Computed values

Q: What does PET-OMat-S (machine-learned potential) give for La2PtNiN (space group P4/mmm)?
A: The wavenumber of the lowest-lying optical phonon at the Brillouin zone centre (negative if imaginary) is 35.58 cm^-1.

Q: What does MACE-MPA-0 (machine-learned potential) give for Cd2Zn2SeTe3 (space group P-4m2)?
A: The wavenumber of the lowest-lying optical phonon at the Brillouin zone centre (negative if imaginary) is 29.43 cm^-1.

Task: estimate the r2SCAN result for Sc5InN6 (space group P2/m).
Answer: wavenumber of the lowest-lying optical phonon at the Brillouin zone centre (negative if imaginary) 128.6 cm^-1

Q: What does r2SCAN give for Mg2InN (space group R-3m)?
A: The wavenumber of the lowest-lying optical phonon at the Brillouin zone centre (negative if imaginary) is 45.20 cm^-1.

Q: What does HSE06 give for antiperovskite Mn4N (space group Pm-3m) (at 6 GPa)?
A: The wavenumber of the lowest-lying optical phonon at the Brillouin zone centre (negative if imaginary) is 203.7 cm^-1.

Q: What does PBEsol give for GaAl3Sb3As (space group Pmm2) (+1.5% biaxial strain in the (100) plane, other dimensions held)?
A: The wavenumber of the lowest-lying optical phonon at the Brillouin zone centre (negative if imaginary) is 59.36 cm^-1.

Task: estimate the r2SCAN result for Ti3Ir2PtAl3 (space group P-62m).
Answer: wavenumber of the lowest-lying optical phonon at the Brillouin zone centre (negative if imaginary) 94.69 cm^-1

Q: What does r2SCAN give for Au3Cu (space group Pm-3m) (-4.5% uniaxial strain parallel to [111])?
A: The wavenumber of the lowest-lying optical phonon at the Brillouin zone centre (negative if imaginary) is 69.38 cm^-1.

Q: What does PET-OMat-S (machine-learned potential) give for MgPtIn (space group F-43m)?
A: The wavenumber of the lowest-lying optical phonon at the Brillouin zone centre (negative if imaginary) is 127.9 cm^-1.

Q: What does PBEsol give for HgCd3S2Te2 (space group P3m1)?
A: The wavenumber of the lowest-lying optical phonon at the Brillouin zone centre (negative if imaginary) is 18.95 cm^-1.

Q: What does PBEsol give for kesterite copper zinc silicon sulfide?
A: The wavenumber of the lowest-lying optical phonon at the Brillouin zone centre (negative if imaginary) is 79.82 cm^-1, the lattice thermal conductivity at 300 K, averaged over x, y and z is 8.523 W/(m K), the phonon thermal conductivity κ_ph in the plane normal to c at 300 K is 8.484 W/(m K), the lattice thermal conductivity parallel to c (300 K) is 8.601 W/(m K) and the mean phonon thermal conductivity κ_ph at 300 K, excluding phonon-isotope scattering is 8.606 W/(m K).

Q: What does PBEsol give for HfZrCoNi (space group Amm2) (-2% isotropic strain within the (001) plane)?
A: The wavenumber of the lowest-lying optical phonon at the Brillouin zone centre (negative if imaginary) is 107.9 cm^-1.